With PBEsol, we obtain for the band of the umbrella of CH3 bonded to N (6 modes per cell) at the reacting site after the step O-H* + Mo(NMe2)4 → O-Mo(NMe2)3* + HNMe2 on (101)-oriented alpha-cristobalite SiO2 with 4.9 Q3 Si-OH surface sites per nm² (supercell cross-section 1.6 nm²) (remark: such values missed their lab check in r2SCAN+rVV10; the product may have lower forms) an intensity-weighted ⟨ν̃_harm⟩ of 1361 1/cm.